{"formula": "Pd15AuSn4", "sg": "#123", "xc": "r²SCAN", "Bader volume averaged over Pd sites [Å3]": 16.0, "Bader volume averaged over Au sites [Å3]": 17.7, "Bader volume averaged over Sn sites [Å3]": 15.4}
{"formula": "K2Na2ZnAs2", "sg": "#166", "xc": "r²SCAN+rVV10", "Bader volume averaged over K sites [Å3]": 24.4, "Bader volume averaged over Na sites [Å3]": 12.8, "Bader volume averaged over Zn sites [Å3]": 33.8, "Bader volume averaged over As sites [Å3]": 54.3}
{"formula": "AgCuSe", "sg": "Cmcm", "xc": "r²SCAN", "Bader volume averaged over Ag sites [Å3]": 21.6, "Bader volume averaged over Cu sites [Å3]": 14.5, "Bader volume averaged over Se sites [Å3]": 24.0}
{"formula": "Ti5MnAl2", "sg": "I4/mmm", "xc": "r²SCAN", "Bader volume averaged over Ti sites [Å3]": 12.9, "Bader volume averaged over Mn sites [Å3]": 21.1, "Bader volume averaged over Al sites [Å3]": 20.3}
{"formula": "Au8ZnSn2", "sg": "C2/m", "xc": "r²SCAN", "Bader volume averaged over Au sites [Å3]": 20.2, "Bader volume averaged over Zn sites [Å3]": 11.0, "Bader volume averaged over Sn sites [Å3]": 19.8}
{"formula": "Ba3LaScS6", "sg": "#167", "xc": "r²SCAN+rVV10", "Bader volume averaged over Ba sites [Å3]": 26.6, "Bader volume averaged over La sites [Å3]": 22.3, "Bader volume averaged over Sc sites [Å3]": 10.0, "Bader volume averaged over S sites [Å3]": 31.3}
{"formula": "Zn2(BO3)Br", "sg": "R-3c", "xc": "r²SCAN", "Bader volume averaged over Zn sites [Å3]": 11.6, "Bader volume averaged over B sites [Å3]": 1.7, "Bader volume averaged over O sites [Å3]": 16.6, "Bader volume averaged over Br sites [Å3]": 43.0}
{"formula": "Ba4GeAt4", "sg": "C2/m", "xc": "r²SCAN+rVV10", "Bader volume averaged over Ba sites [Å3]": 31.5, "Bader volume averaged over Ge sites [Å3]": 53.8, "Bader volume averaged over At sites [Å3]": 62.4}
{"formula": "C24H16F4N2O4", "sg": "#2", "xc": "r²SCAN+rVV10", "Bader volume averaged over C sites [Å3]": 9.4, "Bader volume averaged over H sites [Å3]": 5.5, "Bader volume averaged over O sites [Å3]": 18.0, "Bader volume averaged over N sites [Å3]": 13.5, "Bader volume averaged over F sites [Å3]": 15.1}
{"formula": "KSr3Br7", "sg": "#63", "xc": "r²SCAN+rVV10", "Bader volume averaged over K sites [Å3]": 21.2, "Bader volume averaged over Sr sites [Å3]": 20.3, "Bader volume averaged over Br sites [Å3]": 41.1}
{"formula": "La8Si5ON14", "sg": "#2", "xc": "r²SCAN", "Bader volume averaged over La sites [Å3]": 19.2, "Bader volume averaged over Si sites [Å3]": 3.2, "Bader volume averaged over O sites [Å3]": 14.7, "Bader volume averaged over N sites [Å3]": 16.0}
{"formula": "CeRhGe", "sg": "#62", "xc": "r²SCAN", "Bader volume averaged over Ce sites [Å3]": 19.8, "Bader volume averaged over Rh sites [Å3]": 20.9, "Bader volume averaged over Ge sites [Å3]": 18.7}
{"formula": "MnRhTiTe4", "sg": "P1", "xc": "r²SCAN", "Bader volume averaged over Mn sites [Å3]": 13.7, "Bader volume averaged over Rh sites [Å3]": 17.9, "Bader volume averaged over Ti sites [Å3]": 11.3, "Bader volume averaged over Te sites [Å3]": 32.2}
{"formula": "Na6InSn2", "sg": "#166", "xc": "r²SCAN", "Bader volume averaged over Na sites [Å3]": 12.4, "Bader volume averaged over In sites [Å3]": 53.1, "Bader volume averaged over Sn sites [Å3]": 69.9}
{"formula": "In2Se3", "sg": "Cc", "xc": "r²SCAN+rVV10", "Bader volume averaged over In sites [Å3]": 21.0, "Bader volume averaged over Se sites [Å3]": 34.5}
{"formula": "La4Pd12Al", "sg": "#229", "xc": "r²SCAN", "Bader volume averaged over La sites [Å3]": 19.0, "Bader volume averaged over Pd sites [Å3]": 19.6, "Bader volume averaged over Al sites [Å3]": 6.9}